DFT results

rhombohedral ordered SnS1.25Se0.75 (R3m, rhombohedral) by LDA => reciprocal of the direction-averaged inverse hole effective mass 0.882 m_e
tetragonal LiInO (P4/mmm, tetragonal), -2.25% (001) biaxial strain by SevenNet-l3i5 (machine-learned potential) => wavenumber of the lowest-lying optical phonon at the Brillouin zone centre (negative if imaginary) 124.9 cm-1